| crystal | space group | case | method | remark | transverse orbital magnetoresistance Δρ/ρ (averaged over three axes, with field times mean free path at 100 T nm) [%] | transverse orbital magnetoresistance Δρ/ρ (averaged over three axes, with field times mean free path at 1000 T nm) [%] | longitudinal orbital magnetoresistance Δρ/ρ (averaged over three axes, with field times mean free path at 100 T nm) [%] | longitudinal orbital magnetoresistance Δρ/ρ (averaged over three axes, with field times mean free path at 1000 T nm) [%] |
|---|---|---|---|---|---|---|---|---|
| La3TiSb5 | P63/mcm, hexagonal | geometry optimized at the r²SCAN level | r2SCAN + Boltzmann transport with a constant mean free path | not checked against measurements; without dispersion, so weakly bound layers or chains may lie too far apart | 3.3 | 54 | 2.2 | 30 |
| LaAl | Cmcm, orthorhombic | r2SCAN-relaxed structure, c < b < a | PBEsol + Boltzmann transport with a constant mean free path | not checked against measurements | 5.9 | 130 | 2.1 | 25 |
| Ni3Te2 | P21/m | r2SCAN structure, axes b < a < c | r2SCAN+SOC + Boltzmann transport with a constant mean free path | not checked against measurements | 2.1 | 53 | 1.1 | 25 |
| Mg3Au | P63/mmc, hexagonal | geometry optimized at the r²SCAN level | LAK + Boltzmann transport with a constant mean free path | not checked against measurements | 1.8 | 39 | 0.79 | 12 |
| KCu2Se2 | I4/mmm, tetragonal | geometry optimized at the r²SCAN level | LAK + Boltzmann transport with a constant mean free path | not checked against measurements | 1.1 | 39 | 0.26 | 4.1 |
| Ru2P | Pnma | r2SCAN structure, axes b < a < c | r2SCAN + Boltzmann transport with a constant mean free path | not checked against measurements | 2.9 | 68 | 1.4 | 20 |
| CsCl-type LiHg | Pm-3m | r2SCAN structure | LAK + Boltzmann transport with a constant mean free path | not checked against measurements | 0.39 | 17 | 0.15 | 5.8 |
| Hf6CoBi2 | P-62m, hexagonal | geometry optimized at the r²SCAN level | r2SCAN+SOC + Boltzmann transport with a constant mean free path | not checked against measurements | 1.0 | 31 | 0.50 | 21 |
| LaRhSi3 | I4mm, tetragonal | geometry optimized at the r²SCAN level | r2SCAN+SOC + Boltzmann transport with a constant mean free path | not checked against measurements | 0.84 | 31 | 0.38 | 13 |
| BaHg2Tl2 | P42/mnm, tetragonal | geometry optimized at the r²SCAN level | r2SCAN + Boltzmann transport with a constant mean free path | not checked against measurements | 3.9 | 62 | 2.1 | 25 |
| La3Ni4Ga2 | C2/m | r2SCAN structure, axes b < c < a | LAK + Boltzmann transport with a constant mean free path | not checked against measurements | 3.1 | 72 | 1.6 | 28 |
| NaAg2 | Fd-3m, cubic | geometry optimized at the r²SCAN level | r2SCAN + Boltzmann transport with a constant mean free path | not checked against measurements | 1.2 | 36 | 0.41 | 22 |
| Rb2Zn5Sb4 | Cmcm | r2SCAN structure, axes b < a < c | LAK + Boltzmann transport with a constant mean free path | not checked against measurements; without dispersion, so weakly bound layers or chains may lie too far apart; its Fermi surface is small, so slight doping could change this greatly; it has a gap, or nearly one, in some functional, so may be no metal | 7.5 | 370 | 0.29 | 1.6 |
| Pt3In7 | Im-3m | r2SCAN structure | r2SCAN + Boltzmann transport with a constant mean free path | not checked against measurements | 4.3 | 69 | 2.7 | 39 |
| Zr3Al2 | P42/mnm, tetragonal | geometry optimized at the r²SCAN level | LAK + Boltzmann transport with a constant mean free path | not checked against measurements | 4.0 | 67 | 1.9 | 24 |
| β-W-type Nb3In | - | geometry optimized at the r²SCAN level | LAK + Boltzmann transport with a constant mean free path | not checked against measurements; the lattice has imaginary phonons at 295 K in one or more functionals | 2.4 | 61 | 0.86 | 9.3 |
| ditantalum nitride | P-3m1, trigonal | geometry optimized at the r²SCAN level | HSE06 + Boltzmann transport with a constant mean free path | not checked against measurements | 1.4 | 31 | 0.64 | 14 |
| Hf5CuSb3 | P63/mcm | r2SCAN structure | PBEsol + Boltzmann transport with a constant mean free path | not checked against measurements | 2.8 | 55 | 1.5 | 25 |
| NaPt3B | P6/mmm, hexagonal | geometry optimized at the r²SCAN level | HSE06 + Boltzmann transport with a constant mean free path | not checked against measurements | 1.6 | 45 | 0.39 | 6.3 |
| CaCu4In | F-43m | r2SCAN structure | PBEsol + Boltzmann transport with a constant mean free path | not checked against measurements | 1.1 | 31 | 0.58 | 13 |
| YGaI | P-3m1 | r2SCAN structure | r2SCAN + Boltzmann transport with a constant mean free path | not checked against measurements; without dispersion, so weakly bound layers or chains may lie too far apart | 1.3 | 61 | 0.12 | 2.3 |
| Ni3Sb | Pmmn | r2SCAN structure, axes a < c < b | LAK + Boltzmann transport with a constant mean free path | not checked against measurements | 1.4 | 33 | 0.94 | 18 |
| AuBe5-type LuCu5 | - | geometry optimized at the r²SCAN level | HSE06 + Boltzmann transport with a constant mean free path | not checked against measurements | 3.5 | 64 | 1.6 | 29 |
| Nb2AlC MAX phase | - | geometry optimized at the r²SCAN level | r2SCAN + Boltzmann transport with a constant mean free path | not checked against measurements | 0.75 | 28 | 0.40 | 11 |
| HfCoP | Pnma | r2SCAN structure, axes b < a < c | PBEsol + Boltzmann transport with a constant mean free path | not checked against measurements | 3.9 | 150 | 0.86 | 15 |
| TaNi2Te2 | Pnma, orthorhombic | r2SCAN-optimized geometry with lattice parameters b < a < c | LAK + Boltzmann transport with a constant mean free path | not checked against measurements; without dispersion, so weakly bound layers or chains may lie too far apart | 1.1 | 48 | 0.64 | 13 |
| C15 LaOs2 | - | geometry optimized at the r²SCAN level | r2SCAN + Boltzmann transport with a constant mean free path | not checked against measurements | 1.7 | 31 | 1.2 | 27 |
| Ru2Si | Pnma, orthorhombic | r2SCAN-optimized geometry with lattice parameters b < a < c | r2SCAN + Boltzmann transport with a constant mean free path | not checked against measurements | 1.7 | 37 | 0.77 | 16 |
| BaMg2Ge2 | I4/mmm | r2SCAN structure | r2SCAN + Boltzmann transport with a constant mean free path | not checked against measurements | 3.2 | 110 | 0.88 | 7.7 |
| SrAg2Ge2 | I4/mmm, tetragonal | geometry optimized at the r²SCAN level | r2SCAN + Boltzmann transport with a constant mean free path | not checked against measurements | 0.70 | 23 | 0.28 | 11 |
| Chevrel phase InMo6Se8 | R-3, rhombohedral | geometry optimized at the r²SCAN level | HSE06 + Boltzmann transport with a constant mean free path | not checked against measurements | 1.7 | 46 | 1.1 | 26 |
| TaNi2TeSe | Pnma, orthorhombic | r2SCAN-optimized geometry with lattice parameters b < a < c | r2SCAN+SOC + Boltzmann transport with a constant mean free path | not checked against measurements; without dispersion, so weakly bound layers or chains may lie too far apart | 3.0 | 72 | 0.90 | 13 |